First-principles data

formula, space group, method, largest spin moment on one atom [μB]
MoTiSr2O6, "I4/m, No. 87", HSE06, 0.907